Calculated properties

| formula | space group | system | functional | remark | result |
|---|---|---|---|---|---|
| Ca8As5S | I-4 | - | DFT (r2SCAN) | - | a-axis length 8.851 angstrom; c lattice constant 8.912 angstrom |
| AlCu2Pt | #216 | - | MACE-MPA-0 (machine-learned potential) | without LO-TO splitting | highest phonon wavenumber at q = 0 (without LO–TO splitting) 260 cm⁻¹ |
| Ti3MoRh2 | P4/mmm | (110) surface, 8.8 Å film | DFT-LDA | - | density of states within about 0.2 eV of the Fermi energy 0.928 states/eV per atom |
| GaTi3O6 | #146 | - | DFT (r2SCAN) | - | formation energy per atom -2.9 eV atom⁻¹ |